compound, space group, case, functional, remark, result
monoclinic hafnium oxide, -, "defect pair of a sulfur-for-oxygen substitution and a calcium-for-hafnium substitution, in its lowest form at each charge", HSE06 hybrid DFT, not checked against measurements, transition level above valence band (0/-2) 2.75 eV; pressure coefficient of the transition level's height above the valence band (0/-2) -14 meV/GPa; pressure coefficient of the transition level's depth below the conduction band (0/-2) 15 meV/GPa
α-cristobalite SiO2(101) with a single-silanol surface concentration of 4.9 × 10¹⁴ cm⁻², -, "reaction La-O-H* + ZnEt2 → La-O-ZnEt* + C2H6 (next cycle's ligand exchange; following O-H* + LaCp3 → O-La(C5H5)2* + CpH and then O-La(C5H5)2* + H2O → O-La(C5H5)(OH)* + CpH and then O-La(C5H5)(OH)* + H2O → O-La(OH)2* + CpH; the grafted La is bonded to two O and two OH of the surface), 1.63 nm² cell", RPBE//r2SCAN+rVV10, not checked against measurements; the starting surface has a lower form, "reaction energy (from the separated reactants to the separated products) -1.52 eV; reaction energy (from the separated reactants to the adsorbed products, before desorption) -1.49 eV; desorption energy of the gaseous product -0.03 eV"
thermal ALD of Ru on Ru(0001) using Ru(CO)5 and CH3CH2OH, -, "doses: 10 Pa for 2 s then 100 Pa for 10 s, with 5 s purges", a mean-field microkinetic model on r2SCAN+rVV10//rev-vdW-DF2 (worse than guessing on published processes), "this model missed its lab check; the model has no sink for the precursor's carbon, so any that stays limits growth; unlimited, CVD-like growth from an endless supply of gas, with solid C favoured; not yet steady", net Ru growth per cycle (200 °C) 12 atoms/nm²
diamond cubic Si, Fd-3m, "interstitial Ta, charge +2, 3 unpaired electrons", r2SCAN + T-matrix, not checked against measurements; leaves out scattering by the defect's spin or reorientation, "lowest resonant phonon-scattering frequency (sharp or broad, from the scattering phase shifts) 5.3 THz"